Compound	Symmetry	Case	Functional	K_0 [GPa]
MgScAu6	P-6m2	1 + 1 superlattice	MACE-MPA-0 (machine-learned potential)	111
CuIr	P4/nmm	2/2 superlattice	PET-OMAD-S (machine-learned potential)	239
Ag4CoCuSn2	Pm	1/1 superlattice	PET-OMat-S (machine-learned potential)	82
Pb3CdSe4	C2/m	-	MACE-MPA-0 (machine-learned potential)	45
Cd3HgSeSTe2	P3m1	1 + 1 superlattice	PET-MAD-S 1.6 (machine-learned potential)	44
Co2Ni2Si3Ge	Pm	1/1 superlattice	GFN1-xTB (tight binding)	125
HfGeSi2O8	Pmm2	2/2 superlattice	MACE-MPA-0 (machine-learned potential)	234
Mn3Fe3SnGe	P-6m2	1/1 superlattice	MACE-MPA-0 (machine-learned potential)	89